DFT results

WC in P-6m2, WC-type structure, in shear on (11-22) along [-1-123], other stresses relaxed by r²SCAN → bond distance r_W–C (bond with the largest elongation, shear strain 0%) 2.199 Å, bond distance r_W–C (bond with the largest elongation, shear strain 1.4%) 2.198 Å, bond distance r_W–C (bond with the largest elongation, shear strain 3.5%) 2.198 Å, bond distance r_W–C (bond with the largest elongation, shear strain 7%) 2.201 Å, bond distance r_W–C (bond with the largest elongation, shear strain 10.5%) 2.210 Å, bond distance r_W–C (bond with the largest elongation, shear strain 14%) 2.223 Å